Simulation summary

compound	system	theory	remark	result
isolated slab with 6 metal-atom layers built from bulk antipolar Pbca Hf0.5Zr0.5O2 in the (100) orientation	indexing basis (a, b, c) = (10.0, 5.2, 5.1) Å, interleaved Hf and Zr planes, ε∥ = +1.5% (biaxial), both faces bare	r²SCAN+rVV10	this method missed its lab check	deviation of the cation interplanar spacing d_1,2 from its bulk value (planes indexed from the surface, averaged over the two film surfaces) -2.4 %; deviation of the cation interplanar spacing d_2,3 from its bulk value (planes indexed from the surface, averaged over the two film surfaces) 0.2 %; deviation of the cation interplanar spacing d_3,4 from its bulk value (planes indexed from the surface, averaged over the two film surfaces) -0.2 %
a free-standing (100) film of 6 cation layers cut from polar orthorhombic (Pca21) HfO2	polar axis c, with 2 H2O taken up on each face per 25 Å² cell	r²SCAN+rVV10	not checked against measurements	deviation of the cation interplanar spacing d_1,2 from its bulk value (planes indexed from the surface, averaged over the two film surfaces) 0.8 %; deviation of the cation interplanar spacing d_2,3 from its bulk value (planes indexed from the surface, averaged over the two film surfaces) 0.1 %; deviation of the cation interplanar spacing d_3,4 from its bulk value (planes indexed from the surface, averaged over the two film surfaces) 0.1 %
substrate-free ZrO2 film with a thickness of 6 cation layers, cut parallel to the (100) plane of the polar Pca21 crystal	polarization along c, H2O adsorbed on both sides, 4 per side per 26 Å² surface cell	r²SCAN+rVV10	not checked against measurements; some molecules are loosely bound and turn easily; sensitive to the arrangement of H	interlayer relaxation between cation layers 1 and 2 relative to the bulk (numbered from the surface with the higher vacuum level) 0.7 %; interlayer relaxation between cation layers 2 and 3 relative to the bulk (numbered from the surface with the higher vacuum level) 0.1 %; interlayer relaxation between cation layers 3 and 4 relative to the bulk (numbered from the surface with the higher vacuum level) 0.1 %; interlayer relaxation between cation layers 4 and 5 relative to the bulk (numbered from the surface with the higher vacuum level) 0.0 %; interlayer relaxation between cation layers 5 and 6 relative to the bulk (numbered from the surface with the higher vacuum level) 0.1 %